PBEsol ΔSCF on r²SCAN+rVV10 geometries run on bare (-111) surface of monoclinic HfO2, surface O atom (bonded to 2 Hf, and to Cl of the adsorbate; 0.1 Å above the adsorbate-free surface's top heavy atom) beside reacted Cl2 (split into Cl (on O) and Cl (on Hf)), coverage 0.76 per nm² (remark: its lab check passed, but had no case like this; other products may be lower; less sure, as electrons probably drifted into a level that the hole pulls down) finished: O 1s binding energy (referenced to the vacuum level of the adsorbate-free surface, calibrated to one measured line) = 537.64 eV, O 1s relative binding energy (substrate line set to zero) = 1.99 eV
HSE06 ΔSCF on r²SCAN+rVV10 geometries run on amorphous SiO2 with 4.1 OH groups/nm², O atom (in CO2; bonded to C) of reacted CO2 (inserted into a surface Si-O bond), coverage 0.69 per nm² (remark: its lab check passed, but had no case like this; one small patch, and a learned potential made the glass; the surface is metastable, as it has a lower form; other products may be lower) finished: O 1s binding energy (referenced to the vacuum level of the adsorbate-free surface, calibrated to one measured line) = 538.42 eV, O 1s relative binding energy (substrate line set to zero) = 0.25 eV
HSE06 ΔSCF on r²SCAN+rVV10 geometries run on hydroxylated α-Al2O3(0001) surface with 15.3 bridging OH groups per nm², surface O atom (bonded to 2 Al, and to Al of the adsorbate; accepting an H bond from O; 0.1 Å below the adsorbate-free surface's top heavy atom) beside the adsorbed product of the step O-AlMe(OiPr)* + H2O → O-Al(OH)(OiPr)* + CH4 (earlier: AlMe2(OiPr) monomer binds at O-H and loses Me as CH4), coverage 0.73 per nm² (remark: its lab check passed, but had no case like this; the product may have lower forms) finished: O 1s binding energy (referenced to the vacuum level of the adsorbate-free surface, calibrated to one measured line) = 533.80 eV, O 1s relative binding energy (substrate line set to zero) = -0.36 eV